Task: estimate the DFT (r2SCAN) result for a neutral boron vacancy in LaCoBC [P4/nmm, tetragonal] (32-atom supercell, referenced to the pure elements).
Answer: defect formation enthalpy ΔHf -0.75 eV

Q: What does DFT (r2SCAN) give for a (110) slab of Ti2Ag5 [I4/mmm, tetragonal] (10.2 Å thick film)?
A: The electronic DOS in a window of about ±0.2 eV centered on the Fermi energy is 0.664 states/eV per atom.

Q: What does hybrid DFT (HSE06) give for substitutional bromine on the sulfur site (site 1 of 2) in ordered CdS0.5Se0.5 [P-1, triclinic] (site fraction 1/9)?
A: The theoretical largest energy gap near the Fermi level is 0.667 eV and the theoretical energy gap between occupied and unoccupied states is 0.000 eV.

Q: What does HISS give for the (100) surface of PdF4 [Fdd2] (13.8 Å film) (remark: doubtful: the k-points may have missed a band edge, or a crossing of bands)?
A: The theoretical Eg (direct) is 2.547 eV.

Task: estimate the DFT (r2SCAN) result for substitutional chlorine on the oxygen site (site 3 of 3) in Ba6O5F [C2/m, monoclinic] (site fraction 1/15).
Answer: electronic DOS in a window of about ±0.4 eV centered on the Fermi energy 0.220 states/eV per atom

Task: estimate the r2SCAN+rVV10 result for a neutral O vacancy (6-fold site) in Mg6TiO8 [Fm-3m] (30-atom cell, from the pure elements).
Answer: defect formation enthalpy ΔHf 7.47 eV

Task: estimate the DFT (PBEsol) result for a neutral arsenic vacancy (site 1 of 3) in Ta2Nb4As3P3 [Imm2, orthorhombic] (48-site supercell).
Answer: electronic DOS in a window of about ±0.4 eV centered on the Fermi energy 0.316 states/eV per atom

Task: estimate the MACE-MPA-0 (machine-learned potential) result for Ni2AuGa [Pmma] (remark: without LO-TO splitting).
Answer: highest Γ-point phonon frequency 217 cm-1